DFT results

| formula | space group | functional | result |
|---|---|---|---|
| GaNi2Y2 | Immm | DFT (r2SCAN) | interband ε2 (3 eV) 10; interband ε2 (5 eV) 6.8 |
| Pt5MnMg4 | P4/mmm | DFT (r2SCAN) | bulk modulus 144 GPa |
| ScTl2LiBr6 | P21/c | r²SCAN+rVV10 | mean Bader charge (Li) 0.91 e; mean Bader charge (Tl) 0.72 e; mean Bader charge (Sc) 1.92 e; mean Bader charge (Br) -0.71 e |
| InAg8Ca3 | R3m | DFT (r2SCAN) | interband ε2 (0.5 eV) 125; interband ε2 (0.75 eV) 73; interband ε2 (1 eV) 39; interband ε2 (1.25 eV) 24; interband ε2 (1.5 eV) 17; interband ε2 (2 eV) 9.3 |
| C10H7Cu3I2N2S | C2/m | hybrid DFT (HSE06) | computed least direct gap 2.52 eV; computed band gap with spin-orbit coupling 2.37 eV; computed least direct gap with spin-orbit coupling 2.47 eV |
| C12H8FN3 | P-1 | r²SCAN+rVV10 | nearest neighbours (C–H) 1.08 Å; nearest neighbours (C–N) 1.30 Å; nearest neighbours (C–F) 1.35 Å; nearest neighbours (N–N) 1.35 Å; nearest neighbours (C–C) 1.37 Å |
| Hf2Si | Pnma | DFT (r2SCAN) | electrons per atom (filled shells, Hf 5d) 3.2; band centre from the Fermi level (filled shells, Hf 5d) -2.12 eV; electrons per atom (filled shells, Si 3p) 3.0; band centre from the Fermi level (filled shells, Si 3p) -3.28 eV |
| Al5GaNi6 | Cmmm | DFT (r2SCAN) | mean Bader charge (Ni) -1.59 e; mean Bader charge (Ga) 0.18 e; mean Bader charge (Al) 1.88 e |
| CoTaO4 | P2/c | r²SCAN+U | electrons per atom (filled shells, Co 3d) 7.1; band centre from the valence band top (filled shells, Co 3d) -2.52 eV; electrons per atom (filled shells, Ta 5d) 2.3; band centre from the valence band top (filled shells, Ta 5d) -4.48 eV; electrons per atom (filled shells, O 2p) 4.9; band centre from the valence band top (filled shells, O 2p) -3.39 eV |
| TaCrBa2O6 | Fm-3m | r²SCAN+U shifted to the HSE06 gap | onset of direct absorption at 10 per μm 5.09 eV; direct absorption at 589 nm 0.00 per μm; efficiency of an ideal solar cell 0.5 μm thick by direct absorption 0.0 % |
| CaAg4Au | F-43m | DFT (r2SCAN) | unscreened plasma energy of free electrons 5.48 eV; lowest plasmon 9.09 eV; plasmonic quality −ε1/ε2 at 633 nm 1.3; sunlight absorbed by an opaque piece 29 %; daylight through a 10 nm film 40 %; mean interband ε2 from 800 to 2500 nm 35 |
| Al2GeO5 | Cmcm | DFT (r2SCAN) | nearest neighbours (Ge–O) 1.79 Å; nearest neighbours (Al–O) 1.81 Å |